DFT-HSE06 gives Na4NpO4(OH)3·2H2O (P-1, triclinic) a calculated bandgap of 3.6 eV.

DFT-r2SCAN predicts that Ga1 Lu1 O3 (P6_3cm, hexagonal) has an electron eff. mass (ab plane) of 0.37 m0 and a me* along c of 0.41 m0.

DFT-r2SCAN predicts that Fe2 Mn1 Sn3 (Cmmm, orthorhombic) has an interband contribution to ε2 at 3 eV of 10 and an interband contribution to ε2 at 5 eV of 12.

r²SCAN+rVV10 gives C3HAg2N3O3 (C2/c, monoclinic) a G of 20.5 GPa, a Young's modulus E of 54.7 GPa, a Poisson ratio of 0.33, a theoretical density of 4.36 g cm⁻³, a hydrostatic bulk modulus of 37.0 GPa and a universal anisotropic index of 13.